## Nb4AsP3 [C2]
MS2 results
theoretical band-gap energy: 0.00 eV

## BiSb3Se3Te3, free-standing 2D crystal, uniaxially strained in-plane by +3%, normal to a shortest lattice vector
DFT-PBEsol results
remark: doubtful
electron affinity (EA): 4.92 eV

## ordered Ge0.125Si0.875 [P-43m, cubic], (001) plane strained biaxially by -2.25%, remaining dimensions unchanged
GFN1-xTB (tight binding) results
softest optical mode frequency at q = 0 (negative if unstable): 84.52 cm^-1

## CaMn2S3 [P-3m1, trigonal]
DFT-PBE results
magnetic moment per atom: 1.62 μB/atom

## Ba2TiPbO6 [P4/mmm, tetragonal], external pressure of 4 GPa
DFT-PBEsol results
volume change: -2.604 %

## TiPt2S2Se4, sheet, +2% uniaxial strain along a shortest lattice vector
GFN1-xTB (tight binding) results
remark: doubtful
CBM effective mass: 3.94 mₑ

## AuCu3-type MgPd3
DFT-PBE results
density of electronic states g(E) within roughly 0.2 eV on either side of the Fermi level: 0.949 states/eV per atom
Fermi velocity averaged over the Fermi surface: 3.117 10⁵ m/s

## Al2B2N3Sb [P3m1, trigonal]
PET-OMat-S (machine-learned potential) results
enthalpy of formation: -0.39 eV/atom

## ordered Sn0.25Ge0.75 [P-3m1, trigonal]
DFT-r2SCAN results
remark: without LO-TO splitting
highest optical phonon frequency at Γ: 279 cm^-1

## LaLuCO [R3m], -1.5% uniaxial strain along [0001]
DFT-PBEsol results
unit-cell parameter a: 3.567 angstrom
c: 17.34 angstrom
calculated density: 8.913 g/cm³
average distance from each atom to its closest neighbor: 2.458 angstrom
shortest bond length from C to its first coordination sphere: 2.450 angstrom
longest C bond length in the first coordination shell: 2.541 angstrom

## ZnGeN2 [R-3m, rhombohedral]
WC results
theoretical band-gap energy: 0.62 eV
experiment: ZnGeN2 (Pna21): band gap 3.2 eV

## zinc-blende GaN [F-43m, cubic]
DFT (LDA) results
bulk modulus: 196 GPa
experiment: GaN (hexagonal, P63mc): bulk modulus 193 GPa (Voigt average of measured single-crystal stiffnesses)

## ScGaO3 [C2/m, monoclinic], -1% strain applied along the [100] axis
DFT-PBEsol results
longest O bond length in the first coordination shell: 2.076 angstrom
strain averaged over the two transverse directions: 0.283 %

## ordered In0.5Ga0.25Al0.25N [P3m1, trigonal], external pressure of 6 GPa
GW (G0W0@PBE) results
theoretical direct band gap: 1.303 eV

## ordered In0.5Ga0.5P0.5As0.5 [P3m1, trigonal]
PET-MAD-S 1.6 (machine-learned potential) results
remark: without LO-TO splitting
highest optical phonon frequency at Γ: 316 cm^-1

## NbMoS4 [P-6m2, hexagonal]
PBE+D3(BJ) results
enthalpy of formation: -1.07 eV/atom

## Ni3SO6 [R3, rhombohedral]
DFT-PBE results
remark: not the ground state; doubtful
directionally averaged hole effective mass (harmonic mean): 3.095 mₑ

## Sc5In2N7 [I4/mmm]
DFT-PBE results
remark: doubtful: the gap is so narrow that the bands may be inverted
directionally averaged hole effective mass (harmonic mean): 0.376 mₑ

## InCu3O2 [R-3m, rhombohedral], external pressure of 10 GPa
DFT-PBEsol results
volume change: -11.76 %

## YPt2AlP [P4/nmm, tetragonal]
DFT-PBEsol results
softest optical mode frequency at q = 0 (negative if unstable): 55.56 cm^-1

## PbSi3CGe3 [Pmm2, orthorhombic], biaxial ε∥ = -1%, (100) plane
revTPSS results
density of electronic states g(E) within roughly 0.2 eV on either side of the Fermi level: 0.221 states/eV per atom

## Li3AsO4 [I4/mmm]
SevenNet-0 (machine-learned potential) results
bulk modulus: 90 GPa

## LaLuO3 [Pnma, orthorhombic], +1.5% strain applied along the [010] axis
DFT-PBE results
average volume per atom: 14.8 Å^3/atom

## Cu2CdSiO4 [P-3m1]
DFT-PBEsol results
average volume per atom: 11.7 Å^3/atom